{"formula": "MgFe₄P₁₂O₃₆", "sg": "P1", "xc": "r2SCAN+U", "elastic constant C26 [GPa]": 1.5, "elastic constant C36 [GPa]": -1.8}
{"formula": "Ba₂Mg₅Zn₄", "sg": "C2/m", "xc": "r2SCAN", "elastic constant C46 [GPa]": -6.5}
{"formula": "Cu₂Sb₂Se₅", "sg": "C2/m", "xc": "r2SCAN+rVV10", "elastic constant C46 [GPa]": -1.6}
{"formula": "Ba₂PdCu₃Ge₄", "sg": "P4̄m2", "xc": "r2SCAN", "elastic constant C44 [GPa]": 34.5}
{"formula": "LaZrAu2Ga2", "sg": "P-6m2", "xc": "r2SCAN", "elastic constant C33 [GPa]": 123}
{"formula": "Ti3PtO", "sg": "I4/mcm", "xc": "r2SCAN", "elastic constant C12 [GPa]": 185, "elastic constant C44 [GPa]": 29.4}
{"formula": "SrPd₂GaSn", "sg": "P4/nmm", "xc": "r2SCAN", "elastic constant C44 [GPa]": 13.1}
{"formula": "La2TaMoN5", "sg": "P21", "xc": "r2SCAN", "elastic constant C15 [GPa]": -21.9, "elastic constant C25 [GPa]": 0.3}
{"formula": "Li2IrO3", "sg": "C2/c", "xc": "r2SCAN", "elastic constant C11 [GPa]": 191, "elastic constant C12 [GPa]": 90.8, "elastic constant C13 [GPa]": 86.1, "elastic constant C22 [GPa]": 250, "elastic constant C23 [GPa]": 103, "elastic constant C33 [GPa]": 263}
{"formula": "BaCa₂IrO₅", "sg": "Immm", "xc": "r2SCAN", "elastic constant C11 [GPa]": 344, "elastic constant C12 [GPa]": 51.3, "elastic constant C13 [GPa]": 86.1, "elastic constant C22 [GPa]": 240, "elastic constant C23 [GPa]": 74.7, "elastic constant C33 [GPa]": 241}
{"formula": "CuTaNbS₄", "sg": "P3m1", "xc": "r2SCAN+rVV10", "elastic constant C44 [GPa]": 13.8, "elastic constant C14 [GPa]": 0.4}